Computed values

[DFT (r2SCAN)] tetragonal iridium dioxide (space group P42/mnm), vacancy-mediated migration of Re, Ir-site species + V_Ir pair, chemical-potential range cut off by elemental precipitation or spontaneous vacancies, stability against other compounds not imposed (remark: this method missed its lab check; a lower path may be missing; diffusion in real samples may be far faster): activation energy for diffusion including vacancy formation in the iridium-rich limit = 8.16 eV, activation energy for diffusion including vacancy formation in the oxygen-rich limit = 5.30 eV
[DFT (r2SCAN)] cubic gold (space group Fm-3m), vacancy-mediated migration of Ni, substitutional on the Au site, paired with V_Au (remark: this method missed its lab check on differences between solutes): Q with thermal equilibrium vacancies = 1.09 eV, diffusion activation energy at constant vacancy concentration = 0.66 eV
[DFT (r2SCAN)] Nb2N (space group P-31m), Y migration by the vacancy mechanism, on Nb's site, paired with a vacancy of Nb, rich limits set by the pure elements or spontaneous vacancies, ignoring other compounds (remark: this method missed its lab check; diffusion in real samples may be far faster): activation energy for diffusion including vacancy formation in the niobium-rich limit = 6.21 eV, activation energy for diffusion including vacancy formation in the nitrogen-rich limit = 4.63 eV
[optB86b-vdW on r²SCAN geometries] ZrSi2 (space group Cmcm), Sc migration by the vacancy mechanism, on Zr's site, paired with a vacancy of Zr, axes c < a < b, rich limits set by the pure elements or spontaneous vacancies, ignoring other compounds (remark: the same calculation in r2SCAN missed its lab check; diffusion in real samples may be far faster): activation energy for diffusion including vacancy formation in the zirconium-rich limit = 8.58 eV, activation energy for diffusion including vacancy formation in the silicon-rich limit = 6.57 eV
[DFT (r2SCAN)] cubic rhodium aluminide (space group Pm-3m), vacancy-mediated migration of Re, Rh-site species + V_Rh pair, chemical-potential range cut off by elemental precipitation or spontaneous vacancies, stability against other compounds not imposed (remark: this method missed its lab check; diffusion in real samples may be far faster): activation energy for diffusion including vacancy formation in the rhodium-rich limit = 6.49 eV, activation energy for diffusion including vacancy formation in the aluminum-rich limit = 4.71 eV
[PBEsol on r²SCAN geometries] cubic titanium mononitride (space group Fm-3m), vacancy-mediated migration of Y, Ti-site species + V_Ti pair, chemical-potential range cut off by elemental precipitation or spontaneous vacancies, stability against other compounds not imposed (remark: the same calculation in r2SCAN missed its lab check; diffusion in real samples may be far faster): activation energy for diffusion including vacancy formation in the titanium-rich limit = 6.23 eV, activation energy for diffusion including vacancy formation in the nitrogen-rich limit = 3.69 eV
[DFT (r2SCAN)] Ta2C (space group P-3m1), Bi migration by the vacancy mechanism, on Ta's site, paired with a vacancy of Ta, rich limits set by the pure elements or spontaneous vacancies, ignoring other compounds (remark: this method missed its lab check; diffusion in real samples may be far faster): activation energy for diffusion including vacancy formation in the tantalum-rich limit = 8.20 eV, activation energy for diffusion including vacancy formation in the carbon-rich limit = 7.10 eV
[optB86b-vdW on r²SCAN geometries] tetragonal Nb4N3 (space group I4/mmm), vacancy-mediated migration of vanadium, Nb-site species + V_Nb pair, chemical-potential range cut off by elemental precipitation or spontaneous vacancies, stability against other compounds not imposed (remark: the same calculation in r2SCAN missed its lab check; diffusion in real samples may be far faster): activation energy for diffusion including vacancy formation in the niobium-rich limit = 5.17 eV, activation energy for diffusion including vacancy formation in the nitrogen-rich limit = 3.16 eV